First-principles data

formula & case & theory & remark & result \\
\hline
MoHCl4 adsorbed on Mo(110) & - & optB88-vdW//rev-vdW-DF2 & the same calculation in rev-vdW-DF2 missed its lab check; some starts fell apart, so it may be short-lived & formation energy (against Mo(s), HCl(g) and H2(g)) -5.98 eV \\
CCHCHC adsorbed on Ru(0001) precovered with 9.8 O per nm² & 1.02 nm² cell & RPBE//rev-vdW-DF2 & the same calculation in rev-vdW-DF2 missed its lab check on clean surfaces & formation energy (against CH4(g) and H2(g)) 6.35 eV; change in adsorption energy from the clean surface (positive if weaker) 1.55 eV \\
H at an interstitial site in low-density amorphous InGaZnO$_{4}$, ρ = 4.75 g cm⁻³ & mean of 3 sites, hydroxyl O bonded to 2 In + 1 Zn, E$_{F}$ = E$_{CBM}$, relative to ½H$_{2}$ & HSE06 hybrid DFT & a learned potential made the glass; not checked against measurements & formation energy (charge +1) -0.37 eV \\